Simulation summary

formula  space group  system  theory  remark  result
ordered Hf2OsAl1.5In1.5  P-3m1, #164  superlattice with 2/2 periodicity  PET-OMAD-S (machine-learned potential)  -  shear modulus (Hill average) 69.51 GPa; Young's modulus (Hill average) 179.2 GPa; Poisson's ratio (Hill average) 0.289; longitudinal speed of sound in a polycrystal 4.487 km/s; transverse speed of sound in a polycrystal 2.445 km/s; elastic Debye temperature 309.3 K
Ba4Sb2Sn2AsP  Pm  1 + 1 superlattice  SevenNet-0 (machine-learned potential)  -  shear modulus (Hill average) 5.38 GPa; Young's modulus (Hill average) 15.08 GPa; highest zone-centre vibration of the computed cell 255.3 cm⁻¹; Poisson's ratio (Hill average) 0.401; longitudinal speed of sound in a polycrystal 2.609 km/s; transverse speed of sound in a polycrystal 1.061 km/s
FeMnNi2  Pmmm, #47  superlattice with 3/3 periodicity  MEAM (force field)  -  shear modulus (Hill average) 65.40 GPa; Young's modulus (Hill average) 173.8 GPa; Poisson's ratio (Hill average) 0.329; longitudinal speed of sound in a polycrystal 5.602 km/s; transverse speed of sound in a polycrystal 2.830 km/s; elastic Debye temperature 417.3 K
CoMg2Ba  Cmcm, #63  -  MACE-MPA-0 (machine-learned potential)  -  shear modulus (Hill average) 21.20 GPa; Young's modulus (Hill average) 52.13 GPa; highest zone-centre vibration of the computed cell 253.0 cm⁻¹; Poisson's ratio (Hill average) 0.229; longitudinal speed of sound in a polycrystal 3.960 km/s; transverse speed of sound in a polycrystal 2.346 km/s
FeCu3Se2S2  Cmm2, #35  superlattice with 1/1 periodicity  SevenNet-l3i5 (machine-learned potential)  -  shear modulus (Hill average) 10.77 GPa; Young's modulus (Hill average) 28.72 GPa; highest zone-centre vibration of the computed cell 355.7 cm⁻¹; Poisson's ratio (Hill average) 0.333; longitudinal speed of sound in a polycrystal 3.027 km/s; transverse speed of sound in a polycrystal 1.514 km/s
Mn4Pt  I4/m, #87  -  PET-OMat-S (machine-learned potential)  not the ground state  shear modulus (Hill average) 74.35 GPa; Young's modulus (Hill average) 198.9 GPa; elastic constant C11 277.1 GPa; elastic constant C12 140.6 GPa; elastic constant C13 179.1 GPa; elastic constant C33 293.1 GPa
SnCdPb2Se2S2  Pm, #6  superlattice with 1/1 periodicity  MACE-MPA-0 (machine-learned potential)  -  shear modulus (Hill average) 17.79 GPa; Young's modulus (Hill average) 47.13 GPa; highest zone-centre vibration of the computed cell 193.0 cm⁻¹; Poisson's ratio (Hill average) 0.325; longitudinal speed of sound in a polycrystal 3.169 km/s; transverse speed of sound in a polycrystal 1.614 km/s
ordered In2Se0.5S0.5  R3m, #160  superlattice with 1/1 periodicity  PET-MAD-S 1.6 (machine-learned potential)  -  shear modulus (Hill average) 16.05 GPa; Young's modulus (Hill average) 39.71 GPa; highest zone-centre vibration of the computed cell 170.6 cm⁻¹; Poisson's ratio (Hill average) 0.237; longitudinal speed of sound in a polycrystal 2.818 km/s; transverse speed of sound in a polycrystal 1.654 km/s